DFT results

1. hydrogenated amorphous SiCN with 39 atomic percent hydrogen (simulated as Si36N22C28H54), reaction Si-CH3 + NH3 → Si-NH2 + CH4 of one molecule with one Si-CH3 bond, scission of one 1.87 Å bond chosen for its low-lying transition state, with 2 N and 2 C around the attacked silicon and 3 H and 1 Si around the leaving carbon, whose other bonds lie 109°, 110° and 114° from it: PBE0-D3(BJ) on r²SCAN+rVV10 geometries (remark: the glass is a bond-switching model) calculated supercell bandgap at the Γ point prior to insertion of the molecule 5.39 eV, calculated cell bandgap at the Γ point with the molecule adjacent, prior to reaction 5.42 eV, calculated transition-state band gap at Γ 5.05 eV, calculated Γ-point band gap of the product supercell 5.38 eV
2. a-SiOCN containing 11 at.% H (Si40O40N18C10H14 cell), reaction Si-N + HF → Si-F + H-N of one molecule with one Si-N bond, for one 1.77 Å bond taken as typical, with N (3-fold coordinated by Si, at 107° and 122° to the bond) displaced from the attacked Si (coordinated to 1 O, 2 N and 1 C): PBE0-D3(BJ) on r²SCAN+rVV10 geometries (remark: the glass is a bond-switching model) calculated supercell bandgap at the Γ point prior to insertion of the molecule 6.46 eV
3. organosilicate glass (SiCOH) with one methyl group to each Si (modelled as Si22C22O33H66), reaction Si-CH3 + H2O → Si-OH + CH4 of one molecule with one Si-CH3 bond, at one 1.83 Å bond picked for a low product, with the attacked Si bonded to 3 O and 1 C, and the leaving C to 3 H and 1 Si at angles of 108°, 111° and 113° to the bond: PBE0-D3(BJ) on r²SCAN+rVV10 geometries (remark: the glass is a bond-switching model) calculated supercell bandgap at the Γ point prior to insertion of the molecule 7.66 eV, calculated cell bandgap at the Γ point with the molecule adjacent, prior to reaction 7.62 eV, calculated transition-state band gap at Γ 7.43 eV, calculated Γ-point band gap of the product supercell 7.62 eV
4. a-SiBCN containing 8 at.% H (Si28B24N54C8H10 cell), reaction B-N + H2 → B-H + H-N of one molecule with one B-N bond, single site chosen for low TS energy: bond length 1.46 Å, attacked B bound to 1 N and 2 C, leaving N bound to 1 B and 2 Si at 98° and 130° to the reacting bond: PBE0-D3(BJ) on r²SCAN+rVV10 geometries (remark: the glass is a bond-switching model; this glass's gap and easiest reactions may be those of defects; the attacked bond doesn't fully break) calculated transition-state band gap at Γ 3.76 eV, calculated Γ-point band gap of the product supercell 3.66 eV
5. amorphous silicon oxycarbide with 9% C and no H (modelled as Si42C10O64), reaction Si-O + HCl → Si-Cl + H-O of one molecule with one Si-O bond, at one 1.66 Å bond picked as typical, with the attacked Si bonded to 3 O and 1 C, and the leaving O to 2 Si at an angle of 129° to the bond: PBE0-D3(BJ) on r²SCAN+rVV10 geometries (remark: the glass is a bond-switching model) calculated supercell bandgap at the Γ point prior to insertion of the molecule 7.16 eV, calculated cell bandgap at the Γ point with the molecule adjacent, prior to reaction 7.19 eV, calculated transition-state band gap at Γ 6.77 eV, calculated Γ-point band gap of the product supercell 7.19 eV
6. Al2O3 in non-crystalline form, reaction Al-O + H2 → Al-H + H-O of one molecule with one Al-O bond, for cleavage of one 1.72 Å bond selected for a low transition-state energy, where the attacked Al has 4 O neighbors and the departing O has 3 Al neighbors, with angles of 127° and 148° to the bond at that O: PBE0-D3(BJ) on r²SCAN+rVV10 geometries (remark: a learned potential made the glass; the attacked bond doesn't fully break) calculated Γ-point band gap of the product supercell 6.01 eV
7. silicon-rich hydrogenated amorphous silicon nitride (SiN:H) with 13% H (modelled as Si52N56H16), reaction Si-N + H2 → Si-H + H-N of one molecule with one Si-N bond, at one 1.79 Å bond picked for a low transition state, with the attacked Si bonded to 2 N and 2 Si, and the leaving N to 3 Si at angles of 112° and 115° to the bond: PBE0-D3(BJ) on r²SCAN+rVV10 geometries (remark: the glass is a bond-switching model) calculated supercell bandgap at the Γ point prior to insertion of the molecule 3.99 eV, calculated cell bandgap at the Γ point with the molecule adjacent, prior to reaction 4.05 eV
8. a-SiO2 with a low mass density, reaction Si-O + HF → Si-F + H-O of one molecule with one Si-O bond, one scissile bond of 1.62 Å selected for a low-lying transition state, with 4 O around the target Si and 2 Si around the leaving O, whose other bond is at 129° to it: r²SCAN+rVV10 (remark: the glass is a bond-switching model; the attacked bond doesn't fully break) calculated transition-state band gap at Γ 6.29 eV, calculated Γ-point band gap of the product supercell 6.09 eV
9. organosilicate glass (SiCOH) with two methyl groups to three Si (modelled as Si27C18O45H54), reaction Si-CH3 + H2O → Si-OH + CH4 of one molecule with one Si-CH3 bond, at one 1.83 Å bond picked as typical, with the attacked Si bonded to 3 O and 1 C, and the leaving C to 3 H and 1 Si at angles of 108°, 111° and 113° to the bond: PBE0-D3(BJ) on r²SCAN+rVV10 geometries (remark: the glass is a bond-switching model) calculated supercell bandgap at the Γ point prior to insertion of the molecule 7.97 eV, calculated cell bandgap at the Γ point with the molecule adjacent, prior to reaction 7.81 eV, calculated transition-state band gap at Γ 7.55 eV, calculated Γ-point band gap of the product supercell 7.95 eV
10. a-SiC:H (42 at.% H, Si40C44H60), reaction Si-CH3 + HF → Si-F + CH4 of one molecule with one Si-CH3 bond, at one typical 1.88 Å bond of the attacked SiC4 unit, leaving-group C attached to 3 H and 1 Si, its other bonds at 106°, 108° and 120° to this one: PBE0-D3(BJ) on r²SCAN+rVV10 geometries (remark: the glass is a bond-switching model) calculated supercell bandgap at the Γ point prior to insertion of the molecule 4.47 eV, calculated cell bandgap at the Γ point with the molecule adjacent, prior to reaction 4.46 eV, calculated transition-state band gap at Γ 4.20 eV, calculated Γ-point band gap of the product supercell 4.46 eV
11. amorphous SiO2 with one OH group to six Si (modelled as Si36O75H6), reaction Si-O + H2 → Si-H + H-O of one molecule with one Si-O bond, at one 1.63 Å bond picked for a low transition state, with the attacked Si bonded to 4 O, and the leaving O to 2 Si at an angle of 138° to the bond: PBE0-D3(BJ) on r²SCAN+rVV10 geometries (remark: the glass is a bond-switching model) calculated supercell bandgap at the Γ point prior to insertion of the molecule 8.26 eV, calculated cell bandgap at the Γ point with the molecule adjacent, prior to reaction 8.30 eV, calculated transition-state band gap at Γ 8.11 eV, calculated Γ-point band gap of the product supercell 8.02 eV
12. amorphous sp²-bonded BN, reaction B-N + H2 → B-H + H-N of one molecule with one B-N bond, at one 1.45 Å bond picked as typical, with the attacked B bonded to 3 N, and the leaving N to 3 B at angles of 116° and 130° to the bond: r²SCAN+rVV10 (remark: the glass is a bond-switching model; the attacked bond doesn't fully break) calculated transition-state band gap at Γ 2.60 eV, calculated Γ-point band gap of the product supercell 2.56 eV